Computed values

Mg-Nb-Pt compound MgNbPt2 (space group P4/mmm) / optB88-vdW (remark: without LO-TO splitting) / highest phonon wavenumber at q = 0 (without LO–TO splitting) 301 cm-1
Mg-Mo-Au compound MgMoAu2 (space group P4/mmm) / DFT-PBEsol (remark: without LO-TO splitting) / highest phonon wavenumber at q = 0 (without LO–TO splitting) 253 cm-1
Ti6In2O (titanium indium oxide) (space group Fm-3m) / DFT (r2SCAN) (remark: without LO-TO splitting) / highest phonon wavenumber at q = 0 (without LO–TO splitting) 413 cm-1
In3SbSe2 (space group I4/mmm), +2.4% uniaxial strain along [110], other dimensions held / DFT (r2SCAN) (remark: without LO-TO splitting) / highest phonon wavenumber at q = 0 (without LO–TO splitting) 154 cm-1
Cd2SnSiAs4 (space group I-42m) / DFT-PBEsol (remark: without LO-TO splitting) / highest phonon wavenumber at q = 0 (without LO–TO splitting) 384 cm-1
Ba-Pt-Cu compound BaPt2Cu2 (space group I4/mmm) / SevenNet-0 (machine-learned potential) (remark: without LO-TO splitting) / highest phonon wavenumber at q = 0 (without LO–TO splitting) 175 cm-1
Ag-Cu-Al compound AgCuAl (space group I4mm) / DFT (r2SCAN) (remark: doubtful: it relaxed to a cell whose proportions differ from the given one's by over 8%; without LO-TO splitting) / highest phonon wavenumber at q = 0 (without LO–TO splitting) 260 cm-1
Au-Sn compound AuSn2 (space group Pnnm), (010) plane strained biaxially by +4.5% / DFT (r2SCAN) (remark: without LO-TO splitting) / highest phonon wavenumber at q = 0 (without LO–TO splitting) 153 cm-1
CaTiSb2 (calcium titanium antimonide) (space group R3m) / DFT (r2SCAN) (remark: without LO-TO splitting) / highest phonon wavenumber at q = 0 (without LO–TO splitting) 230 cm-1
Pd-Cu compound PdCu2 (space group C2/m), under an applied pressure of 4 GPa / PET-OMat-S (machine-learned potential) (remark: without LO-TO splitting) / highest phonon wavenumber at q = 0 (without LO–TO splitting) 247 cm-1
Pd4ZnGaP (palladium zinc gallium phosphide) (space group P4/mmm) / PET-OMat-S (machine-learned potential) (remark: without LO-TO splitting) / highest phonon wavenumber at q = 0 (without LO–TO splitting) 294 cm-1
Cd3Zn3S2Se4 (space group P3m1) / PET-OMat-S (machine-learned potential) (remark: without LO-TO splitting) / highest phonon wavenumber at q = 0 (without LO–TO splitting) 299 cm-1
Co-Ga-Al compound Co3Ga2Al (space group P4/mmm) / optB88-vdW (remark: without LO-TO splitting) / highest phonon wavenumber at q = 0 (without LO–TO splitting) 353 cm-1
MgCd3Te4 (magnesium cadmium telluride) (space group P3m1) / DFT (r2SCAN) (remark: without LO-TO splitting) / highest phonon wavenumber at q = 0 (without LO–TO splitting) 258 cm-1
Hf2GaP (hafnium gallium phosphide) (space group P63/mmc) / DFT (r2SCAN) (remark: without LO-TO splitting) / highest phonon wavenumber at q = 0 (without LO–TO splitting) 389 cm-1
In4HgSeTe2 (space group P2/m) / PET-MAD-S 1.6 (machine-learned potential) (remark: without LO-TO splitting) / highest phonon wavenumber at q = 0 (without LO–TO splitting) 118 cm-1